DFT results

Task: estimate the DFT-r2SCAN result for GdHTe [P-6m2].
Answer: V/N 20 Å^3/atom

Q: What does rev-vdW-DF2 give for Te3I [R-3m]?
A: The ΔE_f is 0.1 eV atom⁻¹.

Task: estimate the DFT-r2SCAN result for LiBa2CaH7 [P1].
Answer: density 3.07 g/cc and cohesive energy 2.70 eV atom⁻¹

Q: What does r²SCAN give for WS2, doped with 10^20.7 cm⁻³ Ta, grown at 1100 °C with anion share 0.8 (remark: in holes, at the solubility limit)?
A: The log10 of the doping limit in cm⁻³ is 20.82.